First-principles data

compound, space group, system, theory, remark, result
trigonal GaBiTeO6, P312, "(11-20) facet, 5.2 Å thick film", SevenNet-l3i5 (machine-learned potential), -, surface energy γ 0.89 J m⁻²
orthorhombic Al2Ga2InN5, Imm2, "In_Al⁰ defect, 30-atom supercell", DD-r2SCANH, -, computed widest DOS gap near the Fermi level E_F 3.420 eV; computed gap between the highest occupied and lowest unoccupied levels 3.420 eV
cubic SnNbK2O6, Fm-3m, "Pb_Sn defect, 1 out of 4", r2SCAN meta-GGA, -, substitution energy 3.04 eV
ε-Co3N, -, "Br_N defect, 1 out of 6", r2SCAN meta-GGA, doubtful, substitution energy 3.14 eV
tetragonal ordered Ta0.5Nb0.5W, P4/mmm, "(110) facet, 11.3 Å thick film", r2SCAN meta-GGA, -, average nearest-neighbor distance 2.751 Å; film thickness (nucleus to nucleus) 9.123 Å; minimum nearest-neighbour distance 2.729 Å
tetragonal Zn2CuAg, I-4m2, "Va_Zn⁰ defect (site 2 of 2), 36-atom supercell", r2SCAN+D4, -, density of electronic states g(E) within roughly 0.4 eV on either side of the Fermi level 0.239 states/eV per atom
Pd2NiAu, R-3m, "(10-10) surface, 7.9 Å film", HISS, -, E_vac − E_F 4.83 eV
monoclinic TaHf3S4Se4, Cm, "Se_S⁰ defect (site 2 of 4), 24-site supercell, all Δμ = 0 relative to the elemental phases", rev-vdW-DF2, doubtful: it includes the strain energy of another functional's geometry, formation energy 0.62 eV
orthorhombic PbGeSn2Se3Te, Amm2, -, DFT-LDA, -, atomic volume 25.5 A^3/atom
tetragonal Cu4Au, I4/mmm, "(110) facet, 7.7 Å thick film", DFT-LDA, -, density of electronic states g(E) within roughly 0.2 eV on either side of the Fermi level 0.302 states/eV per atom
AgF2H, R-3m, "(11-20) surface, 9.2 Å film", revTPSS, -, computed energy band gap 1.92 eV
rutile WO2, P42/mnm, "(101) surface, 4.7 Å film", OFR2, doubtful: it includes the strain energy of another functional's geometry, surface energy γ 1.42 J m⁻²
monoclinic Al3Cu4Ir3, P2/m, "(100) facet, 16.9 Å thick film", HSE06 hybrid DFT, -, computed energy band gap 0.00 eV
rhombohedral Ga2Co2V3, R-3m, -, HSE06 hybrid DFT, -, density of electronic states g(E) within roughly 0.4 eV on either side of the Fermi level 0.350 states/eV per atom; spin polarisation near the Fermi level 13.20 %; maximum site-projected spin moment 1.577 μ_B
monoclinic SiSe2, P21/c, "Ir_Si defect (site 2 of 2), 1 out of 8", HSE06+D3(BJ), "doubtful: a missing or small moment may come from starting with too little spin, or none", total spin magnetic moment of the cell 0.000 μ_B; maximum site-projected spin moment 0.000 μ_B
tetragonal RuNb8, I4/mmm, "(101) facet, 12.3 Å thick film", HSE06 hybrid DFT, -, computed energy band gap 0.00 eV
tetragonal TaN, I41md, "O_N defect, 1 out of 18", DFT (PBEsol), -, substitution energy 0.01 eV
tetragonal Hf5N4, I4/m, "(101) facet, 11.5 Å thick film", r2SCAN+SOC, -, computed energy band gap 0.00 eV
monoclinic Ni7Zr2, C2/m, "(001) facet, 17.9 Å thick film", HSE06 hybrid DFT, -, computed energy band gap 0.00 eV
monoclinic AuScCaSe3, P21/m, "Ag_Ca defect, 1 out of 4", OFR2, -, computed gap between the highest occupied and lowest unoccupied levels 0.000 eV
monoclinic NiHf4Ge4, C2/m, -, DFT (PBEsol), -, atomic volume 16.8 A^3/atom
gahnite (Al2ZnO4), -, "Ti_Zn defect, 1 out of 8", r2SCAN meta-GGA, -, unit cell dimension a 8.104 Å; avg. dopant–NN distance (4 neighbors) 2.026 Å; volume change per atom 0.929 %
monoclinic Ru2YCP, C2/c, "Sr_Y defect, 1 out of 6", r2SCAN+SOC, -, density of electronic states g(E) within roughly 0.4 eV on either side of the Fermi level 0.374 states/eV per atom
ZrSnS4, Imma, -, HSE03, -, computed energy band gap 0.99 eV